crystal & symmetry & case & theory & nearest-neighbour distance d$_{NN}$ of Ba (neighbour: O), charge 0 [Å] & magnitude of the Ba displacement from its lattice site for defect charge 0 [Å] & nearest-neighbour distance d$_{NN}$ of Ba (neighbour: O), charge -1 [Å] & magnitude of the Ba displacement from its lattice site for defect charge -1 [Å] & nearest-neighbour distance d$_{NN}$ of Ba (neighbour: O), charge -2 [Å] & magnitude of the Ba displacement from its lattice site for defect charge -2 [Å] \\
\hline
HfO$_{2}$ & Pca2$_{1}$, orthorhombic & barium replacing hafnium & r2SCAN meta-GGA & 2.32 & 0.23 & 2.33 & 0.24 & 2.32 & 0.17 \\